DFT results

At the MGGAC level, the (101) surface of CsRu2As2 (space group I4/mmm) (3.9 Å film) shows a work function of 4.23 eV.

According to DFT-PBEsol, a (11-20) slab of AgMg4PdPt2 (space group R-3m, #166) (6.7 Å slab) has a work function of 4.19 eV.

At the vdW-DF level, a (100) slab of FeGeNb (space group Pnma, #62) (12.5 Å slab) shows a work function of 4.63 eV.

According to DFT-PBEsol, a (100) slab of Ni3Pt4Sn (space group I4/mmm, #139) (3.9 Å slab) has a work function of 5.11 eV.

According to optPBE-vdW, a (11-20) slab of CoNi4Pd2 (space group R3m, #160) (6.4 Å slab) has a work function of 4.78 eV.

According to DFT-HSE06, the (100) surface of SrPd2ZnAl (space group I-4m2) (8.3 Å film) has a work function of 3.72 eV.

At the DFT-r2SCAN level, a (010)-oriented film of Hf2IrO8Ti (~10 Å thick ({110} of the parent tetragonal lattice), outermost O replaced by S) shows a work function of 5.78 eV.

According to DFT-r2SCAN, a (101) film of Sc5Pd4Al (about 10 Å thick ({510} on the underlying cubic axes)) has a work function of 3.75 eV.

According to DFT (LDA), a (110) film of ZrO2 (about 7 Å thick, with S for the outermost O) has a work function of 4.38 eV.

At the DFT (LDA) level, the (010) surface of Hf3ZrC2N2 (space group C2/m) (4.9 Å film) shows a work function of 3.33 eV.

At the DFT-PBEsol level, the (001) surface of TbNiAl2 (space group Cmcm) (3.4 Å film) shows a work function of 3.93 eV.

According to MS-PBEl, the (001) surface of TaPt2 (space group Cmcm) (11.8 Å film) has a work function of 4.90 eV.

At the vdW-DF-cx level, the (001) surface of SrRuPb2O6 (space group P21/c) (12.4 Å film) shows a work function of 3.75 eV.

According to DFT-HSE06, a (110) slab of In8Se (space group I4/mmm, #139) (16.0 Å slab) (remark: doubtful) has a work function of 3.67 eV.

At the DFT-PBEsol level, a (100)-oriented film of MoTa3 (t_film ≈ 9 Å, surface ∥ parent {110}_cubic, outermost Mo → V) shows a work function of 4.79 eV.

According to DFT-HSE06, a (11-20)-oriented film of Ag3Al (approx. thickness 9 Å, Zn instead of the outermost Ag) has a work function of 4.12 eV.

At the DFT-HSE06 level, a (10-10)-oriented film of InNSc2 (≈14-Å-thick layer with the outermost In substituted by Al, indices in the ordered crystal's lattice basis) shows a work function of 3.32 eV.

According to DFT-HSE06, the (311) surface of L12 TaIr3 (space group Pm-3m) (7.0 Å film) has a work function of 4.63 eV.

At the DFT-r2SCAN level, a (010)-oriented film of AgPd5 (approx. thickness 12 Å, Au instead of the outermost Pd) shows a work function of 5.17 eV.

According to DFT-PBEsol, a (10-10)-oriented film of LaRuZn (≈12-Å-thick layer with the outermost La substituted by Pr, indices in the ordered crystal's lattice basis) has a work function of 3.42 eV.

According to r2SCAN+rVV10, a (100) slab of LaO2TeY (space group I4mm, #107) (6.0 Å slab) has a work function of 3.40 eV.

At the DFT-PBEsol level, the (11-20) surface of ZrTa3Al2C2 (space group P3m1) (7.8 Å film) shows a work function of 3.54 eV.

According to DFT-PBEsol, a (11-20) slab of CaNbO3 (space group R3c, #161) (11.1 Å slab) has a work function of 2.98 eV.

At the WC level, a (100) slab of Ga4LaSc2 (space group Immm, #71) (10.2 Å slab) shows a work function of 3.42 eV.

According to TM, a (101) slab of AuPtTi (space group P4/nmm, #129) (9.3 Å slab) has a work function of 4.91 eV.

At the DFT-r2SCAN level, a (11-20) slab of CoFe5 (space group P-3m1, #164) (4.0 Å slab) shows a work function of 4.87 eV.

According to DFT-HSE06, a (001) slab of Al2Au2Cu3 (space group C2/m, #12) (18.9 Å slab) has a work function of 4.36 eV.

According to DFT-r2SCAN, a (010) slab of Bi2InSbTe6 (space group Imm2, #44) (12.7 Å slab) (remark: doubtful: the cells may differ in a second way, such as a distortion that only some of them made, so their differences needn't come from the stated change) has a work function of 4.41 eV.

At the DFT (LDA) level, a (10-11) slab of AlB2-type yttrium diboride (15.9 Å slab) shows a work function of 3.50 eV.

At the TASK level, a (100) slab of Mg3Pt7 (space group C2/m, #12) (13.9 Å slab) shows a work function of 3.62 eV.

At the DFT-PBEsol level, the (10-10) surface of Zr2V3Pt (space group P63/mmc) (4.4 Å film) shows a work function of 3.42 eV.

At the r2SCAN+rVV10 level, a (10-11) slab of Co6Ru (space group R-3, #148) (8.3 Å slab) shows a work function of 4.55 eV.